compound, symmetry, case, functional, remark, electron affinity [eV]
pyrite FeS2, Pa-3, "(001) surface, 5.3 Å film", DFT-PBEsol, doubtful, 4.5
Ge2STe, Cm, "(010) surface, 6.0 Å film", HSE06@PBE, -, 4.0
AlP, -, "slab model of the (110) surface, with a thickness of about 12 Å", DFT-r2SCAN, -, 4.5
MnS2, P-1, "two-dimensional crystal, 1 monolayer", r²SCAN+D3(BJ), -, 5.3